Simulation summary

Formula  Symmetry  System  Theory  Result
rhombohedral Li12RhZn6  R-3  -  r2SCAN+rVV10  bulk modulus 30 GPa
Ga2Al4O9  P-3c1  (0001) surface  r²SCAN  surface energy 1.5 J/m2
trigonal InGeTe3  P-31m  -  TASK  calculated band gap 1.2 eV
monoclinic Y4Mg3Ir2 (100) surface  P2/m  -  LDA  work function 3.1 eV
hexagonal ScHfSn (11-20) surface  P6_3/mmc  -  r²SCAN  surface energy 1.2 J/m2
cubic LiSr4B3N6  Im-3m  -  r2SCAN+rVV10  formation energy -1.3 eV/atom
tetragonal Zn3AlO4  I-42m  -  phonons alone in r2SCAN, at 300 K  mean free path of electrons at 300 K in r2SCAN, with any correction for spin-orbit coupling 8.2 nm; phonon-limited resistivity at 300 K 32.65 μΩ cm
matlockite-type SrBrF  -  -  G0W0 with spin-orbit coupling  calculated band gap 7.8 eV
rhombohedral Tl3AsSe3 (31-42) surface  R3m  -  r2SCAN+rVV10  surface energy 0.3 J/m2
orthorhombic Sr7In3N2 (110) surface  Cmmm  -  GGA-PBEsol  surface energy 0.6 J/m2
monoclinic Cs2HgI4  P2_1/m  -  r2SCAN+rVV10  density 4.90 g/cm³; energy above competing phases -5 meV/atom; cohesive energy 2.36 eV/atom
orthorhombic ZnInON  Pca2_1  -  perturbation theory (r2SCAN)  electronic permittivity, as AMSET was given it 6.7
monoclinic ordered Mg0.125Zn0.875O  Cm  -  r²SCAN  formation energy -1.8 eV/atom
orthorhombic V3PN  Cmcm  element: V  r2SCAN, harmonic  lowest optical phonon at Γ (negative if imaginary) by r2SCAN 139 cm⁻¹; highest phonon at Γ without the LO shift by r2SCAN 667 cm⁻¹; lowest phonon among the waves that double the cell (negative if imaginary) by r2SCAN 71 cm⁻¹; most imaginary phonon (negative, or 0 if there is none) by r2SCAN 0 cm⁻¹; top of the phonon spectrum by r2SCAN 679 cm⁻¹; mean phonon frequency by r2SCAN 322 cm⁻¹
orthorhombic La5RhGa2  Pbam  -  anisotropic Eliashberg theory in r2SCAN  superconducting temperature by anisotropic Eliashberg theory in r2SCAN, with any correction for spin-orbit coupling 5.5 K
cubic Ti4Rh7Ge6  Im-3m  -  r²SCAN  shear modulus 89 GPa; Young's modulus 230 GPa